AM05 gives In2Ga2AlP5 (Imm2, no. 44) a calculated band gap of 1.39 eV.

GGA-PBEsol predicts that AgHg2GaS4 (I-42m) (+1% biaxial strain in the (001) plane) has an energy relative to the unstrained cell of 0.743 meV/atom and a mean in-plane stress, positive in tension of 0.513 GPa.

GGA-PBEsol gives BeCu2SnSeS3 (P1) (at 10 GPa) (remark: without LO-TO splitting) a highest zone-center phonon of 620 cm-1.

LDA gives Na8Se3O (Pm-3m, no. 221) (remark: doubtful: the cell and its end members may not have kept one structure) an energy of mixing from Na2O and Na2Se in the Fm-3m structure of 70.75 meV/atom.

HSE predicts that Ti3Cu4Sn2 (P-62m, no. 189) has a density of states within about 0.2 eV of the Fermi level of 0.398 states/eV per atom.

r²SCAN predicts that Pb3GeS3Se (Pmmm, no. 47) (remark: without LO-TO splitting) has a highest zone-center phonon of 204 cm-1.

r²SCAN-L predicts that Au4CuGaAs (P4/mmm, no. 123) has a volume of 18.1 Å³/atom.

HSE predicts that HgZnSSe (P3m1, no. 156) (+2% biaxial strain in the (0001) plane) has a calculated band gap of 0.85 eV.

GGA-PBEsol gives BaBe2Sb2 (I4/mmm) a volume of 23.6 Å³/atom.

HLE17 gives MnFe2Al3 (P4/mmm, no. 123) (at 4 GPa) a density of states within about 0.2 eV of the Fermi level of 0.874 states/eV per atom, a spin polarisation near the Fermi level of -60.52 % and a largest spin moment on one atom of 3.277 μB.

HSE gives Cd2STe (Pmn2_1, no. 31) (at 1 GPa) a volume of 29.4 Å³/atom.

HSE gives GeSi3 (P-3m1, no. 164) a lowest optical phonon at the zone centre (negative if imaginary) of 69.63 cm⁻¹.

GGA-PBEsol gives NaH3N3C3O3Cl (R3m) (-1.5% biaxial strain in the (0001) plane) a calculated smallest direct gap of 4.880 eV.

r²SCAN predicts that CrMn2Ga (Fm-3m, no. 225) (-1.2% biaxial strain in the (001) plane) (remark: doubtful: the run may have ended in a false, metastable or unconverged electronic or spin state) has a density of 6.193 g/cm³, a mean distance to the nearest neighbour of 2.729 Å, a shortest distance from Ga to its first shell of neighbours of 2.729 Å, a longest distance from Ga to its first shell of neighbours of 2.729 Å and a strain normal to the (001) plane of 7.650 %.

r²SCAN+rVV10 predicts that Sn2PtS3Se3 (Cm, no. 8) (-1% biaxial strain in the (001) plane) has a calculated band gap of 1.08 eV.

HSEsol gives Cd3SnSe4 (I-42m) (+2% uniaxial strain along [100]) a volume of 30.1 Å³/atom.